RbCdScN2 [P-4m2] (on the lattice of RbMgScN2) was studied in DFT (PBE), where its direction-averaged hole mass mh (harmonic mean) equals 1.478 m_0.

WSSe [P3m1] (+1.5% uniaxial strain along [11-20], other dimensions held) was studied in GFN1-xTB (tight binding), where its direction-averaged hole mass mh (harmonic mean) equals 0.798 m_0, its elastic strain energy equals 2.315 meV per atom and its uniaxial stress (+ tensile, − compressive) equals 2.718 GPa.

PbSi5C6 [P3m1] was studied in DFT (PBE) (remark: doubtful: the gap is so narrow that the bands may be inverted), where its direction-averaged hole mass mh (harmonic mean) equals 0.626 m_0.

4H-silicon carbide (-1.6% biaxial strain in the (0001) plane) was studied in GFN1-xTB (tight binding), where its direction-averaged hole mass mh (harmonic mean) equals 1.033 m_0, its elastic strain energy equals 9.107 meV per atom and its mean in-plane stress σ∥ (positive = tensile) equals -8.280 GPa. As measured, unstrained SiC (4H, P63mc) has a hole mass of 1 m_e (300 K).